PET-OMat-S (machine-learned potential) gives NiGaZn2 (P4/mmm) an enthalpy of formation of -0.1 eV/atom. DFT-r2SCAN gives HgZn2S3 (P3m1) an enthalpy of formation of -0.7 eV/atom.